DD-PBE0 on HSE06 geometries predicts that Al_{Hf}–Y_{Zr} in ordered Hf0.5Zr0.5O2 in Pc (polar orthorhombic phase, Hf and Zr in alternate (001) planes, charge -1, spin 1/2, about C1 symmetry, nucleus: Y with 7 O at 2.13 to 2.45 Å, part of the defect, 2.45 Å from the atom with the most spin) (remark: this charge is never the stable one) has a site spin magnetisation (Voronoi-cell integration) of -0.003 electrons. DFT-HSE06 gives La_{Hf}–Nb_{Hf} in baddeleyite-type hafnium oxide (charge +1, spin 1/2, about C1 symmetry, nucleus: Hf with 7 O at 2.03 to 2.28 Å, 2.21 Å from the atom with the most spin) a site spin magnetisation (Voronoi-cell integration) of 0.004 electrons, an integrated p spin density inside the atomic PAW sphere of 0.001 electrons and a d contribution to the site's PAW-sphere spin magnetisation of 0.002 electrons. DFT-HSE06 predicts that a vanadium-for-Zr substitution in monoclinic zirconia (charge 0, spin 1/2, about C1 symmetry, nucleus: Zr with 7 O at 2.04 to 2.29 Å, 3.15 Å from the atom with the most spin) has a site spin magnetisation (Voronoi-cell integration) of 0.002 electrons, an integrated s spin density inside the atomic PAW sphere of 0.002 electrons and a d contribution to the site's PAW-sphere spin magnetisation of 0.001 electrons. DFT-HSE06 predicts that the Ta_{Si} defect in zinc-blende Si0.5Ge0.5 (an ordered alloy, charge 0, spin 1/2, about D2d symmetry, nucleus: Ge with 4 Si at 2.39 to 2.40 Å, 6.07 Å from the atom with the most spin, mean of 8 alike) has a site spin magnetisation (Voronoi-cell integration) of 0.002 electrons.